DFT results

Within r²SCAN+rVV10, Al-for-Mo substitution in a freestanding 2H-phase MoTe2 monolayer (remark: a lower bound, as the guest's own compounds aren't counted; not checked against measurements) is found to have a formation energy at q = 0 under molybdenum-rich conditions with face-centered cubic aluminum as the Al source of 2.16 eV and a formation energy at q = 0 under tellurium-rich conditions with face-centered cubic aluminum as the Al source of 1.50 eV.
Within rev-vdW-DF2, Cr adatom on free-standing monolayer h-BN (remark: not checked against measurements) is found to have a neutral defect formation energy referenced to bcc Cr of 4.09 eV.